r2SCAN+rVV10 predicts that the lanthanum selenide La4Se3 (R-3m) has a ρ_calc of 6.050 g/cm3, an average nearest-neighbour interatomic distance of 3.021 Å, an a-axis length of 4.241 Å, a cell parameter along the c axis of 41.89 Å and a mean distance between the La site and its first-shell neighbors of 3.031 Å.

Experiment gives PrGaO3 (perovskite, Pnma) a density of 7.399 g/cm³ (from unit-cell volume). DFT-PBEsol gives the praseodymium gallium oxide PrGaO3 (Pm-3m) a ρ_calc of 7.624 g/cm3, an average nearest-neighbour interatomic distance of 2.075 Å, an a-axis length of 3.833 Å and a mean Pr-site bond distance (CN = 12) of 2.711 Å.

hybrid DFT (HSE06) predicts that ScTiTaO6 (P-31c) has a ρ_calc of 5.991 g/cm3, an average nearest-neighbour interatomic distance of 1.979 Å, an a-axis length of 5.095 Å, a cell parameter along the c axis of 9.117 Å and a mean Sc-site bond distance (CN = 6) of 2.157 Å.

DFT (r2SCAN) predicts that the hafnium osmium palladium phosphide Hf2OsPdP2 (P-4m2) has a ρ_calc of 11.12 g/cm3, an average nearest-neighbour interatomic distance of 2.547 Å, an a-axis length of 4.212 Å, a cell parameter along the c axis of 6.026 Å and a mean Os-site bond distance (CN = 8) of 2.565 Å.

DFT (r2SCAN) gives Sr4Cu4AsPBi2 (P-6m2) a ρ_calc of 6.309 g/cm3, an average nearest-neighbour interatomic distance of 2.801 Å, an a-axis length of 4.435 Å, a cell parameter along the c axis of 17.44 Å and a mean Cu-site bond distance (CN = 3) of 2.560 Å.

Experiment gives LaN (Fm-3m) a density of 6.73 g/cm³ and a = 5.3 Å (NaCl type). DFT (r2SCAN) predicts that B1 LaN has a ρ_calc of 6.803 g/cm3, an average nearest-neighbour interatomic distance of 2.653 Å, an a-axis length of 5.305 Å and a mean La-site bond distance (CN = 6) of 2.653 Å.

DFT (r2SCAN) predicts that Ba4Sn intermetallic (I4/m) has a ρ_calc of 4.046 g/cm3, an average nearest-neighbour interatomic distance of 3.571 Å, an a-axis length of 10.94 Å, a cell parameter along the c axis of 4.584 Å and a mean Sn-site bond distance (CN = 8) of 3.571 Å.

DFT (r2SCAN) predicts that Ag9Al5Zn (R3) has a ρ_calc of 7.260 g/cm3, an average nearest-neighbour interatomic distance of 2.641 Å, an a-axis length of 7.603 Å, a cell parameter along the c axis of 16.05 Å and a mean Zn-site bond distance (CN = 11) of 2.782 Å.

r2SCAN+D3(BJ) predicts that Sn3S2Se2Te2 (P-3m1) (ordered, space group P3m1, 17% unlike pairs) has a ρ_calc of 5.665 g/cm3, an average nearest-neighbour interatomic distance of 2.723 Å, an a-axis length of 3.856 Å and a cell parameter along the c axis of 37.94 Å.

DFT (r2SCAN) gives Mg3RuPd2InPb2 (Amm2) a ρ_calc of 8.726 g/cm3, an average nearest-neighbour interatomic distance of 2.796 Å, an a-axis length of 3.397 Å, a b lattice parameter of 13.28 Å, a cell parameter along the c axis of 7.729 Å and a mean Pb-site bond distance (CN = 4) of 2.783 Å.

DFT (r2SCAN) gives La5YSe4 (I4/m) a ρ_calc of 6.096 g/cm3, an average nearest-neighbour interatomic distance of 3.008 Å, an a-axis length of 9.825 Å, a cell parameter along the c axis of 6.205 Å and a mean Y-site bond distance (CN = 6) of 3.172 Å.

As measured, unstrained UNi5 (face-centered cubic, F-43m) has a density of 11.31 g/cm³. DFT (r2SCAN) gives AuBe5-type UNi5 (+3% isotropic strain within the (001) plane) a ρ_calc of 11.45 g/cm3, an average nearest-neighbour interatomic distance of 2.471 Å, a d_min(U–first shell) of 2.728 Å, a d_max from U to its first coordination shell of 2.928 Å and a lattice strain Δd/d0 of the (001) planes of -3.210 %.

DFT (r2SCAN) gives Co2PtPd8 (C2/m) a ρ_calc of 12.13 g/cm3, an average nearest-neighbour interatomic distance of 2.663 Å, an a-axis length of 13.96 Å, a b lattice parameter of 3.876 Å, a cell parameter along the c axis of 6.103 Å and a lattice parameter β (conventional cell) of 105.2 degrees.

DFT (r2SCAN) predicts that the thallium iron tin telluride Tl2FeSnTe4 (I-42m) has a ρ_calc of 6.918 g/cm3, an average nearest-neighbour interatomic distance of 2.902 Å, an a-axis length of 8.609 Å, a cell parameter along the c axis of 7.084 Å and a mean Fe-site bond distance (CN = 4) of 2.667 Å.

r2SCAN+D3(BJ) gives ScSb5Te9 (P3m1) a ρ_calc of 6.183 g/cm3, an average nearest-neighbour interatomic distance of 2.994 Å, an a-axis length of 4.254 Å, a cell parameter along the c axis of 30.88 Å and a mean Sc-site bond distance (CN = 6) of 2.955 Å.

hybrid DFT (HSE06) predicts that CaZrP2O8 (C2/m) has a ρ_calc of 3.335 g/cm3, an average nearest-neighbour interatomic distance of 1.633 Å, an a-axis length of 8.269 Å, a b lattice parameter of 5.339 Å, a cell parameter along the c axis of 7.247 Å and a lattice parameter β (conventional cell) of 89.75 degrees.